Compound & Space group & Method & Wavenumber of the lowest-lying optical phonon at the Brillouin zone centre (negative if imaginary) [1/cm] \\
\hline
trigonal InAlSi$_2$Te$_6$ & P312, #149 & rev-vdW-DF2 & 44.39 \\